GGA-PBEsol gives CdZn3O4 (space group Cm) (+2% biaxial strain in the (100) plane, other dimensions held) (remark: doubtful: the gap is so narrow that the bands may be inverted) an electron effective mass of 0.06 m_e. AM05+U predicts that Si2N2O (space group Cmc21) has a calculated band gap of 4.92 eV. GLLB-SC gives SiO₂ (space group C2/c) (remark: doubtful) a hole mass (harmonic mean over directions) of 3.099 m_e. GGA-PBE gives Ta₂Ti₃ (space group P3m1) a calculated band gap of 0.00 eV.